r2SCAN+rVV10 predicts that polar orthorhombic (Pca21) Hf0.5Zr0.5O2 with Er on 6.25% of the cation sites and compensating vacancies on 1.56% of the O sites (clamped to the polar phase's (111) plane at -2% biaxial strain, in its own lowest orientation, one quasi-random Hf15Zr15Er2O63 cell) has an effective coordination number of oxygen of 3.4 and a mean O bond length of 2.126 Å.